r2SCAN+rVV10 predicts that a (100)-oriented MgAgAs-type LuNiSb surface (treated as non-magnetic) has a work function of 3.42 eV.

r2SCAN gives a (103)-oriented RbPd₂S₂ surface in I4/mmm a work function of 4.29 eV.

r2SCAN predicts that a (11-2)-oriented KNi₂As₂ surface in C2/m (treated as non-magnetic) has a work function of 3.90 eV.

r2SCAN+rVV10 gives a (001)-oriented AlZrTe surface in I4/mmm a work function of 5.08 eV.